DFT results

When 119Sn Mössbauer spectroscopy of monoclinic La4Ga2Sn5 in P2/m is calculated with r²SCAN, the mean isomer shift against CaSnO3 or SnO2 is 2.10 mm/s. When 119Sn Mössbauer spectroscopy of monoclinic La2RhSn3 in Cm is calculated with r²SCAN, the mean isomer shift against CaSnO3 or SnO2 is 2.04 mm/s.